Simulation summary

1. Au2Gd2Ce (Pbam, No. 55): r²SCAN mean atomic volume 26.6 Å³/atom
2. ZnNi7Ca2B2 (R-3m, No. 166): r²SCAN mean atomic volume 12.6 Å³/atom
3. Na2CoO3 (Cmcm): r²SCAN mean atomic volume 14.2 Å³/atom
4. Ba2Cu2USe5 (C2/m): r2SCAN+rVV10 mean atomic volume 25.8 Å³/atom